Simulation summary

Formula  Case  Functional  Remark  Result
dissociative electron ionisation of an isolated SiFCl₂I molecule into SiFCl₂⁺, atomic iodine and 2 outgoing electrons  -  PBE0-D3(BJ)//ωB97X-D3(BJ)  not checked against measurements  reaction threshold energy from thermochemistry at 0 K 11.41 eV
diffusion of the O vacancy along the (100) twin boundary in monoclinic HfO2  charge +2  DD-PBE0  not checked against measurements; no finite-size charge correction  [010] migration barrier 0.99 eV; [001] migration barrier 0.82 eV; lowest-direction migration energy relative to bulk -0.01 eV
one N atom replacing one O atom in a-InGaZnO₄  O site with d(O–Zn) = 1.91 Å and d(O–In) = 2.09, 2.18, 2.27 Å in the defect-free cell, εF at CBM, μ = ½E(N₂) and ½E(O₂)  HISS  a learned potential made the glass; not checked against measurements, and a related check on crystals missed; a single hole may be bound too weakly; one site in one model  formation energy at charge 0 4.97 eV
gaseous RuF2Cl⁺  quintet, cation of: chlorodifluororuthenium  ωB97M-V//ωB97X-D3(BJ)  the singlet is spin-contaminated, so the true gap may differ much; a ground state's spin is unsure  electronic energy of the singlet state with respect to the quintet state 0.40 eV
EtCpH adsorbed on Al-terminated RuAl(100)  EtCpH: 1-ethylcyclopentadiene  detailed balance with unit sticking on rev-vdW-DF2  this method missed its lab check on binding energies  log₁₀ of the desorption rate coefficient in s⁻¹ at 200 °C 3.0; log₁₀ of the desorption rate coefficient in s⁻¹ at 300 °C 5.7; log₁₀ of the desorption rate coefficient in s⁻¹ at 400 °C 7.6
pristine TiN(100)  reaction SiMe3(OMe) → C4H11OSi* + H* (by C-H scission, with the H going to the surface's N; SiMe3(OMe) = methoxytrimethylsilane), simulation cell cross-section 1.16 nm²  RPBE//r2SCAN+rVV10  r2SCAN+rVV10 missed its lab check on barriers  activation energy from the adsorbed state 1.16 eV; energy of the transition state with respect to the separated reactants 1.61 eV
substitutional H on an O site in amorphous indium zinc oxide (In/Zn = 1/1)  q = +1, H–In = 1.97 and 1.98 Å, nearest O at 2.56 Å from H  r2SCAN  a learned potential made the glass; this method's wavenumbers just missed their lab check  highest H vibrational frequency in the harmonic approximation 1343 1/cm; QB(H) -0.50 e
the gas-phase reaction WF5(NHMe) → WF5 + NHMe  -  a collision-limit estimate on ωB97M(2)//PBE0-D3(BJ)  not checked against measurements  upper-limit estimate of log10(k∞ / s⁻¹) at T = 200 °C -15.9; upper-limit estimate of log10(k∞ / s⁻¹) at T = 300 °C -9.6; upper-limit estimate of log10(k∞ / s⁻¹) at T = 400 °C -5.2